When AuCd$_{15}$O$_8$Te$_8$ (P1) is calculated with r2SCAN meta-GGA, the formation enthalpy is -0.72 eV atom⁻¹.

We ran HSE06 hybrid DFT on T2-Al$_2$C$_2$Mg and found that its formation enthalpy is -0.14 eV atom⁻¹.